Computed values

## BaSCl (C2/m)
DFT (LDA) results
remark: doubtful
directionally averaged hole effective mass (harmonic mean): 1.355 m_0